Calculated properties

- Mg$_{2}$BiPO$_{6}$ (Cmcm, #63), point defect Ge$_{\mathrm{Bi}}$, 1 in every 4 substituted: LC-ωPBE calculated widest band gap in the vicinity of the Fermi level 7.985 eV, calculated electronic gap between occupied and empty levels 7.985 eV, net spin magnetisation per cell 1 μB, maximum spin magnetic moment on a single atom 0.204 μB
- La$_{2}$HfO$_{5}$ (C2/c, #15), point defect Cl$_{\mathrm{O}}$ (site 1 of 3), dopant: Cl, 2.5%: HSE06 calculated widest band gap in the vicinity of the Fermi level 3.508 eV, calculated electronic gap between occupied and empty levels 1.256 eV, net spin magnetisation per cell 1 μB, maximum spin magnetic moment on a single atom 0.051 μB